Simulation summary

HSE gives tetragonal CuIr4 in I4/m, No. 87 a theoretical energy band gap of 0.00 eV.

HSE gives monoclinic Au2BiIn2Sn in Cm, No. 8 a theoretical energy band gap of 0.00 eV.

r²SCAN predicts that a (001) slab of orthorhombic CoIr6Ru5 in Immm, No. 71 (film thickness 11.3 Å) has a magnetic moment per atom of 0.34 μ_B/atom.

rev-vdW-DF2 predicts that a (010) slab of monoclinic FO3SeY in P21/m, No. 11 (film thickness 7.0 Å) has an E_vac − E_VBM of 6.78 eV.

GGA-PBEsol gives orthorhombic Br2Cl2Cs2Pt in Pmm2, No. 25 an E_form of -1.36 eV per atom.

HSE gives a (11-20) slab of trigonal AgAuPdSn in P3m1, No. 156 (film thickness 4.6 Å) a WF of 4.62 eV.

BEEF-vdW predicts that a (11-20) slab of hexagonal CNTa2 in P-6m2, No. 187 (film thickness 4.5 Å) (remark: doubtful: it includes the strain energy of another functional's geometry) has a γ_surf of 3.01 J/m2.

r²SCAN predicts that a (10-10) slab of trigonal CoMo2Ni2Si4 in P-3m1, No. 164 (film thickness 13.0 Å) has a γ_surf of 1.86 J/m2.

GGA-PBEsol predicts that monoclinic CGe4Si5 in Cm, No. 8 has a volume of 18.7 A^3/atom.

HSE12s predicts that orthorhombic Ga2Ir3La3 in Cmcm, No. 63 has a DOS near EF (about ±0.4 eV) of 0.509 states/eV per atom.

HSE gives the point defect Ba_K in orthorhombic CsKSnZn in Amm2, No. 38 (1-in-8 replacement) a theoretical largest energy gap near the Fermi level of 0.455 eV and a theoretical ε(lowest unoccupied) − ε(highest occupied) of 0.000 eV.

HSE predicts that a (11-20) slab of hexagonal CNb2Si in P63/mmc, No. 194 (film thickness 4.8 Å) has a WF of 4.04 eV.

GGA-PBEsol gives the point defect Tl_In (next to 4 In and 2 Se) in monoclinic In2Se in C2/m, No. 12 (1-in-16 replacement) a lattice constant a of 11.91 angstrom, a lattice parameter b of 4.355 angstrom, a c of 7.958 angstrom, an average distance from the dopant site to its 6 nearest neighbors of 3.186 angstrom and a ΔV/V (per-atom volumes) of 0.420 %.

r²SCAN predicts that the point defect N_O in a sheet of ClCrO (12.5% N-doped) has a total magnetization of the cell of 23 Bohr magnetons and a largest local magnetic moment (spin contribution) of 2.906 Bohr magnetons.

r2SCAN+D3(BJ)-ATM gives the (110) surface of Nb2Te3 in P21/m (9.5 Å film) a theoretical energy band gap of 0.23 eV.

GW (G₀W₀@r2SCAN) gives the point defect Cl_O (next to 5 Li and 1 Ru) in monoclinic Li3O4Ru in P2/c, No. 13 (1-in-16 replacement) a theoretical largest energy gap near the Fermi level of 1.858 eV and a theoretical ε(lowest unoccupied) − ε(highest occupied) of 1.858 eV.

GGA-PBEsol predicts that the (11-20) surface of KScSe2 in R3m (5.9 Å film) has an electron affinity (EA) of 3.05 eV.

r²SCAN predicts that a film with its surfaces parallel to the (11-20) planes of AgHfZn (roughly 9 Å in thickness, outermost Ag sites occupied by In) has a theoretical energy band gap of 0.00 eV.

GGA-PBEsol gives the (11-20) surface of MgZrO3 in R-3 (5.3 Å film) a γ_surf of 1.12 J/m2.

rMS-RPBEl predicts that tetragonal Al3Ni2Ru in P4/mmm, No. 123 has a DOS near EF (about ±0.2 eV) of 0.338 states/eV per atom.

HISS predicts that the point defect Ni_Fe in tetragonal Fe2PdZr5 in I4/mcm, No. 140 (1-in-8 replacement) has a DOS near EF (about ±0.4 eV) of 0.513 states/eV per atom.

PBEsol+DMFT predicts that YCo4Sn6 in I-42m has a largest long-lived d-shell local moment in the paramagnetic state of 0.146 Bohr magnetons, a largest unscreened (instantaneous) d-shell local moment of 1.359 Bohr magnetons and a quasiparticle mass renormalisation of 1.297.

r²SCAN predicts that Cu substituting for Rh (8-fold site) in Sc3Rh4Ga in R-3m (1 in 16) has a lattice constant a of 4.453 angstrom, a c of 21.90 angstrom, an average distance from the dopant site to its 8 nearest neighbors of 2.708 angstrom and a ΔV/V (per-atom volumes) of 0.089 %.

PBEsol+DMFT gives monoclinic Au5CoSn2 in Pm, No. 6 a largest long-lived d-shell local moment in the paramagnetic state of 0.554 Bohr magnetons, a largest unscreened (instantaneous) d-shell local moment of 1.468 Bohr magnetons and a quasiparticle mass renormalisation of 1.537.

PET-OMat-S (machine-learned potential) predicts that a (100) slab of tetragonal GeIrMg in P4/nmm, No. 129 (film thickness 6.1 Å) has a γ_surf of 1.24 J/m2.

HSE predicts that a (10-10) slab of hexagonal AlIrTh in P-62m, No. 189 (film thickness 18.5 Å) has a DOS near EF (about ±0.2 eV) of 0.517 states/eV per atom.

GGA-PBEsol predicts that the point defect Au_Pd (6-fold site) in trigonal AlLuPd in P31m, No. 157 (1-in-9 replacement) has a DOS near EF (about ±0.4 eV) of 0.603 states/eV per atom.

HSE predicts that a (10-11) slab of rhombohedral Ag6Pd7 in R-3m, No. 166 (film thickness 13.3 Å) (remark: doubtful: it includes the strain energy of another functional's geometry) has a γ_surf of 1.04 J/m2.

r²SCAN gives the (001) surface of CaLaSi2 in Cmcm (9.8 Å film) a γ_surf of 1.03 J/m2.

r²SCAN gives the point defect Sn_Si (next to 4 Ni and 6 V) in trigonal NiSiV in P3m1, No. 156 (1-in-12 replacement) (remark: doubtful) a DOS near EF (about ±0.4 eV) of 0.534 states/eV per atom, a spin polarisation near the Fermi level of 22.28 %, a total magnetization of the cell of 7.751 Bohr magnetons and a largest local magnetic moment (spin contribution) of 1.240 Bohr magnetons.

r²SCAN predicts that a (010) slab of monoclinic LaRuSi2 in P21/m, No. 11 (film thickness 6.1 Å) has a DOS near EF (about ±0.2 eV) of 0.502 states/eV per atom.

HSE gives a (11-20) slab of rhombohedral CoMgO6Y2 in R-3, No. 148 (film thickness 5.4 Å) a magnetic moment per atom of 0.30 μ_B/atom.